According to r²SCAN, a P_N center (next to 4 Hf, 1 V and 1 W) in HfV2WN2 in P4mm, no. 99 (with 12.5% phosphorus) has a lattice parameter a of 3.147 angstrom, a lattice parameter c of 7.425 angstrom, an average distance from the dopant site to its 6 nearest neighbors of 2.348 angstrom and a change in average atomic volume of 4.753 %. At the HSE06 level, Br substituting for Cl (next to 3 K, 1 Rb and 2 Tl) in RbK2TlCl4 in P2/m (1 in 16) shows a lattice parameter a of 7.930 angstrom, a cell length b of 4.580 angstrom, a lattice parameter c of 7.961 angstrom, an average distance from the dopant site to its 6 nearest neighbors of 3.311 angstrom and a change in average atomic volume of 0.906 %. According to PBEsol, a (110) film of YPdNiIn (about 9 Å thick) has a lattice parameter a of 4.642 angstrom, a cell length b of 6.565 angstrom, an average distance from each atom to its closest neighbor of 2.674 angstrom and a geometric thickness (center to center of the outermost atoms) of 7.441 angstrom. According to HSE06, a Hf_Ca center in K2NiF4-type calcium orthosilicate (sublattice concentration 1/10) has a lattice parameter a of 3.568 angstrom, a lattice parameter c of 11.63 angstrom, an average distance from the dopant site to its 9 nearest neighbors of 2.497 angstrom and a change in average atomic volume of 0.173 %. At the r²SCAN level, Sn3PtS6Te2 in Cm, no. 8 shows a lattice parameter a of 12.76 angstrom, a cell length b of 7.836 angstrom and a lattice parameter c of 7.407 angstrom. According to r²SCAN, MgCd2Zn3Te6 in Pmm2, no. 25 has a lattice parameter a of 4.452 angstrom, a cell length b of 4.456 angstrom and a lattice parameter c of 19.09 angstrom. According to HSE06, magnesium aluminium oxide (MgAl2O4) in I4_1/amd, no. 141 has a lattice parameter a of 5.713 angstrom and a lattice parameter c of 8.077 angstrom. At the HSE06 level, CdInGaSe2Te2 in C2, no. 5 shows a lattice parameter a of 8.578 angstrom, a cell length b of 11.50 angstrom and a lattice parameter c of 6.160 angstrom. At the r²SCAN level, lead monoselenide (PbSe) in P-3m1, no. 164 shows a lattice parameter a of 4.273 angstrom and a lattice parameter c of 7.558 angstrom. At the r²SCAN+D3(BJ) level, a Ge_Ga center (4-fold site) in gallium sesquiselenide (Ga2Se3) in C2/m, no. 12 (sublattice concentration 1/12) shows a lattice parameter a of 13.54 angstrom, a cell length b of 3.683 angstrom, a lattice parameter c of 10.14 angstrom, an average distance from the dopant site to its 4 nearest neighbors of 2.553 angstrom and a change in average atomic volume of -0.077 %. According to r²SCAN, In3Ga5P6As2 in R3m, no. 160 has a lattice parameter a of 4.007 angstrom and a lattice parameter c of 79.05 angstrom. At the PBEsol level, KNa2LaI6 in R3 shows a lattice parameter a of 8.124 angstrom, a lattice parameter c of 22.10 angstrom, a ρ of 3.885 g/cm3, an average distance from each atom to its closest neighbor of 3.182 angstrom and a mean Na–neighbor distance (6 nearest neighbors) of 3.210 angstrom.